DFT results

DFT (r2SCAN) run on ordered Na0.5Li0.5S (space group P-6m2, hexagonal) finished: mass per unit volume = 1.924 g/cc, average distance from each atom to its closest neighbor = 2.483 Å, lattice parameter a = 4.289 Å, c-axis lattice parameter = 5.094 Å, average first-shell bond length around the S site = 2.176 Å
hybrid DFT (HSE06) run on BaZrO3 (space group Imma, orthorhombic), on the lattice of SrZrO3 finished: average distance from each atom to its closest neighbor = 2.190 Å
DFT (r2SCAN) run on CoSn (space group P21/m, monoclinic) finished: mean bond length between the Co site and its 8 nearest neighbours = 2.605 Å
DFT-LDA run on LaAlTe2 (space group Pm, monoclinic), -3.6% uniaxial strain along [001], other dimensions held (remark: without LO-TO splitting) finished: highest phonon wavenumber at q = 0 (without LO–TO splitting) = 304 1/cm
vdW-DF-cx run on Ca2SnS4 (space group Pbam, orthorhombic) finished: calculated bandgap energy = 0.68 eV; vs measured: Ca2SnS4 (orthorhombic): band gap 2.32 eV
hybrid DFT (HSE06) run on BaLaZn2Si2 (space group P-3m1, trigonal), +1% biaxial strain in the (0001) plane (remark: without LO-TO splitting) finished: highest phonon wavenumber at q = 0 (without LO–TO splitting) = 289 1/cm
DFT (PBEsol) run on ordered BaSe0.8Te0.2 (space group I4/m, tetragonal) finished: static refractive index n(0) averaged over directions = 2.382
DFT (r2SCAN) run on WTiRh6 (space group P-6m2) finished: DOS within ~0.2 eV of EF = 0.666 states/eV per atom
DFT (PBEsol) run on TiAuNiAl (space group F-43m, cubic) finished: lowest ω_opt(Γ) (< 0 if imaginary) = 57.85 1/cm
DFT (PBEsol) run on ordered AlAs0.4Sb0.6 (space group I-4m2, tetragonal), +2% biaxial strain in the (001) plane finished: strain energy = 5.575 meV/atom, half-trace of the in-plane stress tensor (compression negative) = 1.661 GPa
vdW-DF3-opt1 run on Na2ZnGeCl6 (space group R3, rhombohedral) finished: hole effective mass mh* harmonically averaged over directions = 4.246 m_e
SCAN run on Li3ReO4 (space group I-42m), at 10 GPa finished: mean atomic volume = 9.5 Å³/atom